Nb-site V at the (112̄0) 180° domain boundary in R3c LiNbO₃, Y wall, q = 0, defect at rhombohedral fractional coordinates (0.5, 0.5, 0.5) of the non-polar parent, wall area per defect 82 Å² | r²SCAN+rVV10 | shortest bond of V (at its best place at the wall) 1.72 Å | Bader charge of V (at its best place at the wall) 2.35 e | shortest bond of V (in its preferred domain) 1.72 Å | Bader charge of V (in its preferred domain) 2.35 e